Cu₆S₄SeTe (space group P3m1) by MACE-MPA-0 (machine-learned potential) → frequency of the lowest Γ-point optical mode (negative values denote imaginary frequencies) 26.09 cm^-1
ScAlO3 (space group R-3) by GGA-PBE (remark: doubtful) → directionally averaged hole effective mass (harmonic mean) 1.961 m_0
CdHgZn2S4 (space group P3m1) by MACE-MPA-0 (machine-learned potential) → C44 17.88 GPa, Poisson's ratio ν_H in the Hill approximation 0.333, polycrystalline longitudinal sound velocity 4.080 km/s, polycrystalline transverse sound velocity 2.043 km/s, Debye temperature from elastic constants 238.9 K
PtCdSeTe (space group P4/mmm), on the lattice of PtGeSeTe by r²SCAN+SOC (remark: doubtful) → Fermi-surface average of v_F 9.600 10⁵ m/s
WN (space group P6₃mc), -1.2% biaxial strain in the (0001) plane by PET-MAD-S 1.6 (machine-learned potential) → energy relative to the unstrained structure 2.036 meV/atom, half-trace of the in-plane stress tensor (compression negative) -2.109 GPa
Ag2MgHgAs2S6 (space group P1), +1.5% uniaxial strain along [100] by r²SCAN → calculated energy gap 1.79 eV
ordered Mg₀.₂₅Cd₀.₅Zn₀.₂₅O (space group P3m1) by GGA-PBEsol → enthalpy of formation -1.51 eV per atom
stannite Cu₂CdSnSe₄ (space group I-42m), +3% biaxial strain in the (001) plane, other dimensions held by GGA-PBE → average distance from each atom to its closest neighbor 2.547 Å, shortest bond length from Cu to its first coordination sphere 2.495 Å, longest Cu–neighbour distance in the first coordination sphere 2.495 Å
ordered Cd₀.₇₅Zn₀.₂₅Se (space group Pm), at 4 GPa by PBEsol+SOC → calculated minimum direct band gap 0.607 eV
ZrTaSi₂ (space group Pmmm) by MACE-MPA-0 (machine-learned potential) → arithmetic mean of the Voigt and Reuss shear moduli 54.61 GPa, VRH-averaged elastic modulus E 145.2 GPa, Poisson's ratio ν_H in the Hill approximation 0.330, polycrystalline longitudinal sound velocity 5.154 km/s, polycrystalline transverse sound velocity 2.597 km/s, Debye temperature from elastic constants 338.3 K
PbSnMoO₆ (space group P312) by GGA-PBEsol (remark: doubtful) → average high-frequency dielectric constant 6.551, direction-averaged n(0) 2.559
Fe2PtPd9 (space group P4/mmm) by MACE-MPA-0 (machine-learned potential) → frequency of the lowest Γ-point optical mode (negative values denote imaginary frequencies) 71.37 cm^-1
Ba₂SI₂ (space group Ibam), +3% uniaxial strain along [010] by PET-MAD-S 1.6 (machine-learned potential) → energy relative to the unstrained structure 3.136 meV/atom, σ (uniaxial, tension positive) 0.725 GPa
YSc₂InN₄ (space group Pmm2), -1% biaxial strain in the (001) plane by r²SCAN → atomic volume 12.4 Å3/atom
C15 Laves phase BaPd₂ (space group Fd-3m) by GGA-PBE (remark: without LO-TO splitting) → maximum zone-center phonon frequency (no LO-TO splitting) 166 cm^-1
CaF2-type NiSi₂ by GGA-PBE → frequency of the lowest Γ-point optical mode (negative values denote imaginary frequencies) 295.6 cm^-1
Hf3Ru3BiAs2 (space group P3) by GGA-PBEsol → enthalpy of formation -0.56 eV per atom
Sn2SSe (space group Pmm2) by PET-OMAD-S (machine-learned potential) → enthalpy of formation -0.44 eV per atom
alpha-Ge₃N₄, +3.6% uniaxial strain along [0001], other dimensions held by HSE06@PBE → calculated minimum direct band gap 3.465 eV
Ba₂SrZr₃O₉ (space group P4/mmm) by rigid-ion Morse (force field) → arithmetic mean of the Voigt and Reuss shear moduli 102.5 GPa, VRH-averaged elastic modulus E 258.5 GPa, C11 383.1 GPa, C12 80.08 GPa, C13 79.12 GPa, C33 383.6 GPa
MnFe₂PtPd₈ (space group Pmm2) by PET-OMat-S (machine-learned potential) → bulk modulus 152 GPa
Al3As2PO12 (space group C2) by GGA-PBEsol → calculated energy gap 3.99 eV
TiPt3SSe7 (space group Pm), +1.6% uniaxial strain along [010] by LDA → calculated energy gap 0.00 eV
Ru₃HgC (space group Pm-3m), -2% uniaxial strain along [110] by GGA-PBEsol (remark: doubtful) → largest on-site spin moment 0.001 μB, energy relative to the unstrained structure 5.185 meV/atom, σ (uniaxial, tension positive) -6.229 GPa